DFT results

According to DFT-r2SCAN, Ba6ZnSn3Nb2O18 (I4/mmm, No. 139) has a modulus of rigidity of 89 GPa and a modulus of elasticity of 222 GPa.
At the DFT-r2SCAN level, BeAl3ThO3(BO3)3 (R32) shows a modulus of rigidity of 57 GPa and a modulus of elasticity of 156 GPa.